C15 NbCr2 [Fd-3m], neutral Vac(Nb) defect, chromium-rich, 24 atoms/cell
functional: MACE-MPA-0 (machine-learned potential)
defect formation energy: 3.9 eV

monoclinic Ag2As2S3TeSe2 [Cm]
functional: PBEsol
mean distance from Te to its 2 nearest neighbours: 2.730 Å
mean distance from Se to its 2 nearest neighbours: 2.464 Å

orthorhombic HfZr3N4 [Imm2]
functional: PET-OMat-S (machine-learned potential)
volume: 12 Å³/atom

trigonal InAlN2 [P3m1]
functional: PBE
highest zone-centre vibration of the computed cell: 690.7 cm⁻¹

trigonal Si4Ge3Sn [P3m1], neutral Ge(Si) defect (next to 1 Ge and 3 Sn), 32-atom simulation cell
functional: PBE
density of states within about 0.4 eV of the Fermi level: 0.080 states/eV per atom

orthorhombic KNaBi8O12I2 [Immm]
functional: RPBE
mean electron mass: 0.31 m_e

(001) fcc aluminum surface, film 12.1 angstroms in thickness
functional: PBE
density of states within about 0.2 eV of the Fermi level: 0.417 states/eV per atom

trigonal WVS3Se [P3m1], Bi(Se) defect, on 1 of 4 sublattice sites
functional: LDA
remark: doubtful
density of states within about 0.4 eV of the Fermi level: 0.534 states/eV per atom
net spin moment of the cell: 0.005 μB

orthorhombic Cd3F2BrCl3 [Fmm2]
functional: HSE06@PBE
calculated band gap: 3.5 eV

(10-10) hexagonal close-packed ruthenium metal surface, film 4.7 angstroms in thickness
functional: MACE-MPA-0 (machine-learned potential)
surface energy: 2.7 J/m2

(001) rock-salt nickel hydride surface, film 9.3 angstroms in thickness
functional: WC
work function: 4.9 eV

orthorhombic Ge7Si [Pmn2_1]
functional: LDA
calculated gap between filled and empty levels: 0.000 eV